Ce$_{4}$Tm$_{11}$S$_{22}$ (No. 12), (001) surface, outermost layer S, subsurface S by DFT-r2SCAN -> tensile surface stress averaged over directions 1.3 N/m
Sr$_{2}$ZnSi$_{2}$O$_{7}$ (No. 113), $\mathrm{V_{O}}$, Wyck. 4e, frac. coords [0.36, 0.86, 0.74] by DD-RSH-CAM (remark: further charges may be stable) -> transition level above valence band (+2/0) 4.68 eV, transition level below conduction band (+2/0) 3.49 eV
cubic Sc2O3 (Ia-3), vacancy of Sc next to interstitial H by DFT-r2SCAN (remark: the host may rearrange around v_Sc–H_i(+2); the host may rearrange around v_Sc–H_i(+1)) -> transition level above valence band (+2/+1) -0.03 eV
YScO$_{3}$ (No. 185), $\mathrm{V_{O}}$, 6c site (0.36, 0, 0.44), most favorable growth conditions for this defect by r²SCAN with HSE06 band edges (remark: further charges may be stable) -> formation energy with Fermi level in mid gap -2.14 eV
ThO2 (Fm-3m), (110) surface, ending in half a plane of ThO2 over ThO2, from the bulk band edges by DFT-r2SCAN -> electron affinity 0.60 eV
KGdPdO$_{3}$ (No. 12), (001) surface, outermost layer K, subsurface O, from the bulk band edges by DFT-r2SCAN -> ionization energy 2.37 eV
TlPt$_{2}$Se$_{3}$ (No. 164), self-localized electron by DFT-r2SCAN (remark: no self-trapped carrier was found) -> trapping energy 0.00 eV
Mn$_{0.75}$Hg$_{0.25}$Se (No. 216), configurationally random alloy by r²SCAN+rVV10 -> energy of formation -0.73 eV/atom
Ni$_{3}$O$_{4}$ (No. 227) by DFT-r2SCAN -> spin polarisation at Fermi level -100 %
B2 ScMg (Pm-3m), (111) surface, ending in half a plane of Mg over Sc by DFT-r2SCAN -> outer atoms move out from slab middle (Mg) -0.20 Å
Ca$_{2}$PdGe$_{3}$ (No. 191), (10$\bar{1}$0) surface, outermost layer a half layer of Ca, subsurface PdGe by DFT-r2SCAN -> outer atoms move out from slab middle (Ca) -0.48 Å
zinc-blende InP (F-43m), Se on P's site next to Si on In's site by DFT-HSE06 -> net spin moment (charge +2) 0 μB